| Compound | Symmetry | System | Method | Remark | Formation energy E_f [eV] |
|---|---|---|---|---|---|
| ZnCuRhLa | R3m | point defect Rh_La^{0}, 32-atom cell, from the pure elements | PET-OMAD-S (machine-learned potential) | - | 2.63 |
| Ga4In3As2Sb5 | P1 | point defect V_Sb^{0} (site 3 of 5), 28-atom cell, from the pure elements | PBEsol | - | 2.58 |
| AlMg2Ca3 | Cmmm | point defect V_Al^{0}, 36-atom cell, from the pure elements | HSE06 | doubtful: it includes the strain energy of another functional's geometry | 0.65 |
| Ti3Nb2C5 | R-3m | point defect N_i^{0}, 40-atom cell, from the pure elements | PBEsol | - | 3.25 |
| Cd11Eu | I4_1/amd | point defect He_i^{0}, 24-atom cell, Cd-rich | PBEsol | - | 1.19 |
| Pb4SnSe2Te3 | Imm2 | neutral Se vacancy (site 1 of 2), 30-atom cell, from the pure elements | HSE06 | - | 2.45 |
| NbHfTe4 | P-3m1 | point defect Hf_Nb^{0}, 24-atom cell, from the pure elements | vdW-DF3-opt2 | - | -1.14 |
| Pt4SrB | P6/mmm | point defect V_Pt^{0} (13-fold site), 36-atom cell, from the pure elements | BLYP | doubtful: it includes the strain energy of another functional's geometry | 0.96 |